GaN (P63mc), Y on Ga's site at the threading mixed (a+c) dislocation, Burgers vector 1/3⟨11-23⟩, line along [0001], glide plane (1-100), lowest core structure found, one defect per 10.4 Å of line; DFT (r2SCAN); Y nearest-neighbour distance at the dislocation core (q = 0): 2.28 Å; Löwdin atomic charge of Y at the dislocation core (defect charge state 0): 1.18 e; distance from the dislocation core center to the most stable site, q = 0: 3.0 Å; excess Voronoi volume, in the undecorated dislocation core, of the lowest-energy site for defect charge 0: 9.9 %
rock-salt magnesium oxide, technetium substitutional on magnesium (Tc_Mg), charge +2, spin 3/2, about Oh symmetry, nucleus: O with 1 Tc at 2.02 Å and 5 Mg at 2.15 to 2.24 Å, 2.02 Å from the atom with the most spin, mean of 6 alike; PBEsol on HSE06 geometries; ¹⁷O A_iso: -0.43 MHz; ¹⁷O anisotropic HFCC A_aniso (A∥ = A_iso + 2A_aniso): 3.14 MHz; ¹⁷O quadrupole coupling constant: -2.70 MHz; Voronoi spin population of the atom: 0.117 electrons
single Cr adatom on free-standing pristine monolayer h-BN under 2% biaxial tensile strain; rev-vdW-DF2 on r2SCAN+rVV10 geometries (remark: the same calculation in r2SCAN+rVV10 missed its lab check); E_sheet + E_free atom − E_sheet+atom at the most stable site: 0.27 eV; ETS (through-sheet penetration, free atom = 0): 5.06 eV
gaseous CoHF, name: fluorohydridocobalt; binary-encounter-Bethe (BEB) theory on G0W0 levels//ωB97X-D3(BJ) (remark: not checked against measurements); Maxwellian-averaged ionization rate coefficient at an electron temperature of 2 eV: 6.9e-17 m³/s; Maxwellian-averaged ionization rate coefficient at an electron temperature of 3 eV: 7.1e-16 m³/s; Maxwellian-averaged ionization rate coefficient at an electron temperature of 5 eV: 5.4e-15 m³/s; Maxwellian-averaged ionization rate coefficient at an electron temperature of 10 eV: 3.1e-14 m³/s
a-GeSe2, one HCl molecule; r2SCAN+rVV10 (remark: not checked against measurements; a learned potential made the glass; in some cells the gas only turns or shifts at the saddle, or the barrier is only a lower bound for its path, or a lower path may be missing, or the top is approximate, as no saddle converged, or one of the path's saddles is unconfirmed, so the barrier may be too low); permeation energy barrier ΔE_perm (top of the easiest pathway through the glass, with the free gas as zero), median value for 5 cells: 0.51 eV; ZPE-corrected permeation barrier (highest point on the lowest-barrier path through the glass, relative to the free gas, median of 5 cells): 0.54 eV
HZO (Pc, No. 7), rhodium substitutional on hafnium (Rh_Hf), polar orthorhombic phase, Hf and Zr in alternate (001) planes, charge -2, spin 1/2, about C1 symmetry, nucleus: O with 2 Zr at 2.05 to 2.17 Å and 1 Hf at 2.09 Å, 2.64 Å from the atom with the most spin; DD-PBE0 on HSE06 geometries; ¹⁷O A_iso: -21.5 MHz; ¹⁷O anisotropic HFCC A_aniso (A∥ = A_iso + 2A_aniso): -4.39 MHz; Voronoi spin population of the atom: 0.032 electrons
single Re atom adsorbed on monolayer 1T-SnS2; rev-vdW-DF2 (remark: the same calculation in r2SCAN+rVV10 missed its lab check on metal adatoms; the adatom is metastable, as it's lower once it enters or rearranges the surface); adatom adsorption energy E_ads (gas-phase atom as zero, negative if bound): -5.613 eV
B_Si substitutional defect at the coincidence-site interface of B20-type CoSi(001) and N-terminated TiN(111), area per solute 1.15 nm², supercell with 6:15 surface cells, rotation angle 0°, in-plane strains in TiN of 1.5% and -2.4%; DFT (r2SCAN) (remark: not checked against measurements; an idealized interface, with no sites tried inside the TiN; r2SCAN probably overstates its magnetism; may not be fully relaxed; the host has moments that may be an artifact; the interface was relaxed in a higher electronic state; the solute relaxes over 1 Å off that site); solute segregation energy to the energetically preferred site from a substitutional site in bulk CoSi (negative if bound): -0.85 eV
amorphous 1:4:1 indium-gallium-zinc oxide, Zn atom (neighbours O at 1.92, 2.00, 2.05 and 2.07 Å; nearest metal Ga at 2.95 Å; 2.9 Å from the defect) at interstitial H (charge +1; as a hydroxyl; nearest metals Zn at 2.5 Å, Ga at 2.6 Å, In at 2.6 Å, Ga at 2.8 Å and Ga at 2.8 Å); r2SCAN ΔSCF (remark: not checked against measurements; a learned potential made the glass; includes a lasting rearrangement of the glass; without the cell's charged background, about 0.2 eV higher per unit of positive charge); Zn 2p XPS binding energy shift vs. the mean over Zn atoms in the defect-free film: 0.59 eV
diamond-cubic germanium (Fd-3m, No. 227), carbon-phosphorus pair (C_Ge–P_Ge), M_tot = 0 μ_B at q = +1, M_tot = 1 μ_B at q = 0; HSE06 + one-dimensional multiphonon theory (remark: a lower electronic state was found; the pair isn't bound at some charges; the carrier changes its orbital on the way; one vibration describes it poorly; other routes probably dominate; such values missed their lab check badly, and real capture can be far faster); hole trapping cross-section at 300 K, direct multiphonon mechanism, trap charge 0 before capture: 5.3e-19 cm²; hole trapping cross-section at 150 K, direct multiphonon mechanism, trap charge 0 before capture: 6.9e-21 cm²; hole trapping cross-section at 450 K, direct multiphonon mechanism, trap charge 0 before capture: 2e-18 cm²; direct multiphonon rate coefficient for hole capture at T = 300 K into the defect with initial charge q = 0: 9.9e-12 cm³/s; Ea(σp) near 300 K, q = 0 before capture: 0.11 eV
an O vacancy with added 2 F near the interface of Al-doped HfO2/SiO2 on Si(001), 0.5 Å into the amorphous SiO2 from interface 2, the first interface of SiO2 with HfO2; DFT (r2SCAN) (remark: one site in one model; not checked against measurements); total binding energy with respect to 2 isolated F atoms (positive = stable), with the charge state held at 0: 10.50 eV; binding energy relative to 2 atomic F (positive if bound), EF = 0 at the Si VBM: 10.50 eV; binding energy w.r.t. 2 gas-phase F atoms (positive when bound), mid-gap Fermi level of Si: 10.50 eV; Eb(2 F), free-atom reference, positive if bound, EF at EC(Si): 10.50 eV
Cu(100) slab, initially bare, with F surface coverage of 23.7 atoms per square nanometre, reaction 1/2 F2(g) → F(surface), periodic surface cell, 1.01 nm² in area; rev-vdW-DF2//r2SCAN+rVV10 (remark: r2SCAN+rVV10 missed its lab check; a rebuilt layer, which a real surface needn't reach); mean ΔE_rxn from zero up to this coverage: -2.51 eV; mean energy change of the reaction on going from 15.8 nm⁻² to this coverage: -2.29 eV
O-site N dopant in a-InGaZnO4 (270 K/ps quench), on the O site with neighbors Ga (1.87 Å), Ga (1.92 Å), In (2.18 Å) and Zn (2.22 Å) in the pristine host; DD-PBE0 (remark: a learned potential made the glass; not checked against measurements, and a related check on crystals missed; a single hole may be bound too weakly; one site in one model; may include the glass's own relaxation; includes a lasting rearrangement of the glass); Ec − ε(1+/0): 1.01 eV; ε(1+/0) − Ev: 2.27 eV
InAl3As4 (P-43m, No. 215), lithium substitutional on aluminum (Li_Al), ordered alloy; r2SCAN with HSE06 band edges; most positive stable charge: 0.00 e; minimum stable charge q_min: -2 e
added nitrogen atom in amorphous Ti35Al15N50, ensemble average over cells, tunneling effects ignored; RPBE + harmonic transition-state theory on rescaled r2SCAN geometries and vibrations (remark: not checked against measurements; an unconverged hop may be higher; exchange with the host's own atoms wasn't searched, and may be easier; for H in metallic glasses such barriers are mostly above the measured ones; a learned potential made the glass; may be off by several orders of magnitude); log₁₀ D (D in m²/s) at 25 °C: -59.7; log₁₀ D (D in m²/s) at 100 °C: -49.0; log₁₀ D (D in m²/s) at 400 °C: -30.1
Si(100)-(2×1) with one Si–NH2 and one Si–H on every dimer (same-side NH2 ordering along the row), reaction N-H* + SiH2(NEt2)2 → N-SiH2(NEt2)* + HNEt2 (first ligand exchange), simulation box cross-sectional area: 1.18 nm2; HSE06-D3(BJ)//r2SCAN+rVV10 (remark: its k-points omit Γ, so the gap may be too wide); calculated E_gap (thin slab, incl. surface states, before reaction): 1.96 eV; pre-reaction HOMO level of the slab relative to E_vac: -4.82 eV; lowest unoccupied eigenvalue of the slab prior to the step (E_vac = 0): -2.85 eV; calculated thin-slab band gap including surface states after the reaction and removal of any gaseous product: 1.99 eV; E_HOMO − E_vac of the slab after the reaction step with any gaseous product removed: -4.98 eV; vacuum-referenced LUMO level of the slab after the step and desorption of any gaseous product: -2.99 eV